{"formula": "reaction Mo(N(CH3)2)4(g) + 8/3 NH3(g) → Mo(s) + 10/3 N2(g) + 8 CH4(g)", "xc": "CCSD(T) with measured sublimation enthalpies", "enthalpy change of the reaction at 298 K [eV]": -6.27}
{"formula": "reaction Ru(CH2CHCHCH2)(CO)3(g) + 1/3 (CH3)3CNH2(g) → Ru(s) + CH2CHCHCH2(g) + 5/6 CH3CCH(g) + 3/2 CO2(g) + 1/3 HCN(g)", "xc": "ωB97M(2) with measured sublimation enthalpies", "remark": "the same calculation in ωB97M-V missed its lab check", "enthalpy change of the reaction at 298 K [eV]": 2.08}